Calculated properties

LiScO2 (P41212), (001) surface, 9.9 Å film / DFT-LDA / theoretical smallest direct gap: 3.457 eV
RuCoSi₂ (P2₁, No. 4) / GGA-PBEsol / formation energy per atom: -0.66 eV atom⁻¹
Pt₂Pd₂GeSn (Pmmm, No. 47) / PBE+SOC / density of states within about 0.4 eV of the Fermi energy: 0.303 states/eV per atom
PtNiAl₃ (P3m1, No. 156) / DFT-LDA / density of states within about 0.2 eV of the Fermi energy: 0.211 states/eV per atom
TaVC₂ (R-3m, No. 166), (11-20)-oriented surface, film thickness 6.2 Å / GGA-PBE / average nearest-neighbor distance ⟨dNN⟩: 2.029 angstrom / film thickness t from the outermost nuclear positions: 4.623 angstrom / shortest interatomic distance: 1.942 angstrom
Mo₃Se₂S₄, 2D sheet / GGA-PBEsol / theoretical band-gap energy: 1.59 eV
Hf₂TiN₃ (Immm, No. 71), (010)-oriented surface, film thickness 4.5 Å / r2SCAN+rVV10 / theoretical band-gap energy: 0.00 eV
YGa₂Sc₉N₁₂ (C2/m, No. 12) / MACE-MPA-0+D3(BJ) (machine-learned potential) / transverse elastic wave velocity in the polycrystal: 5.306 km s⁻¹ / Debye temperature (elastic): 781.3 K